Q: What does r2SCAN+rVV10 and r2SCAN give for CuLaSSrTe2 (Cmcm)?
A: The strongest infrared line is 239 cm-1, the strongest infrared line's intensity is 441 km/mol, the total infrared intensity is 1533 km/mol and the highest polar longitudinal frequency is 277 cm-1.

Q: What does r2SCAN+rVV10 and HSE06 give for EuPSe3 (P2_1/c)?
A: The strongest infrared line is 438 cm-1, the strongest infrared line's intensity is 195 km/mol, the total infrared intensity is 683 km/mol and the highest polar longitudinal frequency is 468 cm-1.

Q: What does r2SCAN+U and HSE06 give for MgO8Ti4 (P1)?
A: The strongest infrared line is 430 cm-1, the strongest infrared line's intensity is 1523 km/mol, the total infrared intensity is 18217 km/mol and the highest polar longitudinal frequency is 846 cm-1.

Q: What does r2SCAN give for Cu3MoO3F3 (R3)?
A: The strongest infrared line is 702 cm-1, the strongest infrared line's intensity is 3121 km/mol, the total infrared intensity is 5577 km/mol and the highest polar longitudinal frequency is 751 cm-1.

Task: estimate the r2SCAN result for Cu2Se4SiZn (Pmn2_1).
Answer: strongest infrared line 387 cm-1, strongest infrared line's intensity 338 km/mol, total infrared intensity 1377 km/mol and highest polar longitudinal frequency 425 cm-1

Q: What does r2SCAN+rVV10 and r2SCAN give for Ba2GeSe4 (P2_1/m)?
A: The strongest infrared line is 278 cm-1, the strongest infrared line's intensity is 244 km/mol, the total infrared intensity is 1153 km/mol and the highest polar longitudinal frequency is 303 cm-1.

Task: estimate the r2SCAN result for Zn2SiO4 (Pbca).
Answer: strongest infrared line 903 cm-1, strongest infrared line's intensity 775 km/mol, total infrared intensity 4121 km/mol and highest polar longitudinal frequency 1005 cm-1

Task: estimate the r2SCAN result for PbS3Zr (Pnma).
Answer: strongest infrared line 154 cm-1, strongest infrared line's intensity 1517 km/mol, total infrared intensity 3232 km/mol and highest polar longitudinal frequency 339 cm-1

Q: What does r2SCAN give for BaO7U2 (I4_1/amd)?
A: The strongest infrared line is 397 cm-1, the strongest infrared line's intensity is 3454 km/mol, the total infrared intensity is 8651 km/mol and the highest polar longitudinal frequency is 812 cm-1.

Q: What does r2SCAN+rVV10 and r2SCAN give for SbSe3Y (P2_1/m)?
A: The strongest infrared line is 163 cm-1, the strongest infrared line's intensity is 397 km/mol, the total infrared intensity is 1597 km/mol and the highest polar longitudinal frequency is 230 cm-1.

Q: What does r2SCAN+rVV10 and r2SCAN give for BaP3 (C2/m)?
A: The strongest infrared line is 122 cm-1, the strongest infrared line's intensity is 158 km/mol, the total infrared intensity is 658 km/mol and the highest polar longitudinal frequency is 434 cm-1.

Q: What does r2SCAN give for BiO6SbSr2 (C2/m)?
A: The strongest infrared line is 518 cm-1, the strongest infrared line's intensity is 1580 km/mol, the total infrared intensity is 9912 km/mol and the highest polar longitudinal frequency is 672 cm-1.

Task: estimate the r2SCAN+rVV10 and r2SCAN result for GaInSSe3Zn (P1).
Answer: strongest infrared line 330 cm-1, strongest infrared line's intensity 281 km/mol, total infrared intensity 1545 km/mol and highest polar longitudinal frequency 352 cm-1

Q: What does r2SCAN+rVV10 and r2SCAN give for CdBeTe2 (P-4m2)?
A: The strongest infrared line is 375 cm-1, the strongest infrared line's intensity is 831 km/mol, the total infrared intensity is 1212 km/mol and the highest polar longitudinal frequency is 459 cm-1.

Task: estimate the r2SCAN+rVV10 and r2SCAN result for spinel Ho2MgSe4.
Answer: strongest infrared line 130 cm-1, strongest infrared line's intensity 1007 km/mol, total infrared intensity 2061 km/mol and highest polar longitudinal frequency 288 cm-1

Q: What does r2SCAN+U and HSE06 give for As2MnO6 (P-31m)?
A: The strongest infrared line is 536 cm-1, the strongest infrared line's intensity is 2750 km/mol, the total infrared intensity is 6098 km/mol and the highest polar longitudinal frequency is 778 cm-1.

Task: estimate the r2SCAN result for CaAgGaF6 (P-31c).
Answer: strongest infrared line 368 cm-1, strongest infrared line's intensity 375 km/mol, total infrared intensity 2083 km/mol and highest polar longitudinal frequency 540 cm-1

Q: What does r2SCAN give for P10Si7Sr (P1)?
A: The strongest infrared line is 506 cm-1, the strongest infrared line's intensity is 1132 km/mol, the total infrared intensity is 7018 km/mol and the highest polar longitudinal frequency is 537 cm-1.

Task: estimate the r2SCAN result for InMg2O6V (R3).
Answer: strongest infrared line 474 cm-1, strongest infrared line's intensity 2400 km/mol, total infrared intensity 10684 km/mol and highest polar longitudinal frequency 772 cm-1

Q: What does r2SCAN give for KNaSmNbO5 (P4/nmm)?
A: The strongest infrared line is 359 cm-1, the strongest infrared line's intensity is 1671 km/mol, the total infrared intensity is 5922 km/mol and the highest polar longitudinal frequency is 845 cm-1.

Task: estimate the r2SCAN result for junitoite (CaZn2Si2O7·H2O).
Answer: strongest infrared line 939 cm-1, strongest infrared line's intensity 1167 km/mol, total infrared intensity 10209 km/mol and highest polar longitudinal frequency 3498 cm-1

Q: What does r2SCAN give for CdO6Pt3 (Cmmm)?
A: The strongest infrared line is 612 cm-1, the strongest infrared line's intensity is 1513 km/mol, the total infrared intensity is 3725 km/mol and the highest polar longitudinal frequency is 695 cm-1.

Task: estimate the r2SCAN+U and HSE06 result for Cr3La2MoO12Sr2 (C2/m).
Answer: strongest infrared line 585 cm-1, strongest infrared line's intensity 3460 km/mol, total infrared intensity 23515 km/mol and highest polar longitudinal frequency 784 cm-1

Q: What does r2SCAN give for BBrO3Pb2 (P321)?
A: The strongest infrared line is 1216 cm-1, the strongest infrared line's intensity is 3121 km/mol, the total infrared intensity is 5237 km/mol and the highest polar longitudinal frequency is 1272 cm-1.

Q: What does r2SCAN+rVV10 and r2SCAN give for GeP4Sr4 (P-43n)?
A: The strongest infrared line is 213 cm-1, the strongest infrared line's intensity is 1006 km/mol, the total infrared intensity is 4420 km/mol and the highest polar longitudinal frequency is 359 cm-1.

Q: What does r2SCAN+rVV10 and r2SCAN give for Cl4Cs2Yb (I4/mmm)?
A: The strongest infrared line is 263 cm-1, the strongest infrared line's intensity is 191 km/mol, the total infrared intensity is 693 km/mol and the highest polar longitudinal frequency is 278 cm-1.

Task: estimate the r2SCAN result for Ho3PrS6 (P2_1/m).
Answer: strongest infrared line 186 cm-1, strongest infrared line's intensity 1546 km/mol, total infrared intensity 4930 km/mol and highest polar longitudinal frequency 351 cm-1

Q: What does r2SCAN+rVV10 and r2SCAN give for AgSTe (P1)?
A: The strongest infrared line is 209 cm-1, the strongest infrared line's intensity is 304 km/mol, the total infrared intensity is 1390 km/mol and the highest polar longitudinal frequency is 276 cm-1.

Q: What does r2SCAN give for fergusonite LaNbO4 (C2/c)?
A: The strongest infrared line is 596 cm-1, the strongest infrared line's intensity is 1719 km/mol, the total infrared intensity is 6780 km/mol and the highest polar longitudinal frequency is 827 cm-1.

Task: estimate the r2SCAN+U and HSE06 result for Co2H3O9P3Pb (Cm).
Answer: strongest infrared line 1020 cm-1, strongest infrared line's intensity 2326 km/mol, total infrared intensity 11058 km/mol and highest polar longitudinal frequency 2553 cm-1

Task: estimate the r2SCAN result for Nb2PdRuSn2 (I-42d).
Answer: strongest infrared line 232 cm-1, strongest infrared line's intensity 1163 km/mol, total infrared intensity 3471 km/mol and highest polar longitudinal frequency 265 cm-1

Task: estimate the r2SCAN result for Ba2IO4P (P2_1/c).
Answer: strongest infrared line 1051 cm-1, strongest infrared line's intensity 869 km/mol, total infrared intensity 3991 km/mol and highest polar longitudinal frequency 1096 cm-1